Computed values

## am-InGaZnO$_{4}$, O atom (bonded to 2 In and 2 Zn; 2.68 Å from the defect) at interstitial H (charge -1; as H on metal; nearest metals Zn at 1.7 Å, In at 1.8 Å, Zn at 2.8 Å, In at 2.8 Å and Ga at 2.9 Å)
r²SCAN results
remark: not checked against measurements; a learned potential made the glass; usually not the lowest form at this charge; without the cell's charged background, about 0.2 eV higher per unit of positive charge; with the core hole its sign may differ
initial-state O 1s binding-energy shift (relative to its element's mean in the defect-free film): -0.38 eV
initial-state O 1s binding-energy shift (relative to the same atom without the defect): -0.09 eV